Simulation summary

Within r2SCAN, substitutional S at the Ni site of the Si-terminated NiSi2(111)/N-terminated TiN(111) coincident-site heterointerface (energetically preferred site, 0.88 nm² of interface per solute atom, 7:12 surface cells matched at 10.9°, mismatch strain of -2.8% and -2.8% taken up by TiN) (remark: an idealized interface, with no sites tried inside the TiN) is found to have a solute-to-nearest-Si distance for the S solute of 2.25 Å, a solute-to-nearest-N distance for the S solute of 2.95 Å, a Bader charge on the S solute atom of -1.38 e and a site volume of the S solute from Voronoi tessellation of 16.8 Å³.